DFT results

[LAK] ZrN (P6_3/mmc), on the lattice of NbN: density of states N(E) averaged over approximately EF ± 0.2 eV = 0.319 states/eV per atom, average Fermi velocity = 5.018 10⁵ m/s
[LDA] InTe-II: density of states N(E) averaged over approximately EF ± 0.2 eV = 0.440 states/eV per atom, average Fermi velocity = 10.54 10⁵ m/s
[r2SCAN] ordered Ru2Sb0.5P0.5 (P4mm), on the lattice of Ru4AsP: density of states N(E) averaged over approximately EF ± 0.2 eV = 0.740 states/eV per atom
[PBEsol] LiPt6Mg (P4/mmm): density of states N(E) averaged over approximately EF ± 0.2 eV = 0.727 states/eV per atom
[PBE] MnCoNi6 (P4/mmm), -1.5% uniaxial strain along [001]: density of states N(E) averaged over approximately EF ± 0.2 eV = 1.148 states/eV per atom, spin polarization around the Fermi energy = -65.09 %, largest atomic spin magnetic moment = 3.283 μB, strain energy = 1.155 meV/atom, axial stress under uniaxial loading (tensile positive) = -2.355 GPa
[RPBE] Cd7Ge (P4/mmm): density of states N(E) averaged over approximately EF ± 0.2 eV = 0.399 states/eV per atom
[r2SCAN] rock salt YAs, at 4.5 GPa: density of states N(E) averaged over approximately EF ± 0.2 eV = 0.086 states/eV per atom
[LAK] SnTi2N2O (I4mm): density of states N(E) averaged over approximately EF ± 0.2 eV = 0.329 states/eV per atom
[LDA (VWN)] MnSi (P2_13), on the lattice of RhSi: density of states N(E) averaged over approximately EF ± 0.2 eV = 0.998 states/eV per atom, spin polarization around the Fermi energy = -10.90 %, largest atomic spin magnetic moment = 1.303 μB; vs experiment: unstrained MnSi (B20, P213): ordered moment = 0.4 μB (for Mn, approximate, helical ordered state)
[LDA] RuNi2Si6 (P-3m1), +2.4% biaxial strain in the (0001) plane: density of states N(E) averaged over approximately EF ± 0.2 eV = 0.288 states/eV per atom
[LDA] Ge2C3 (R-3m), at 3 GPa: density of states N(E) averaged over approximately EF ± 0.2 eV = 0.166 states/eV per atom
[PBEsol] W2MoSi6 (Fmmm), -0.75% uniaxial strain along [001] (remark: doubtful): density of states N(E) averaged over approximately EF ± 0.2 eV = 0.081 states/eV per atom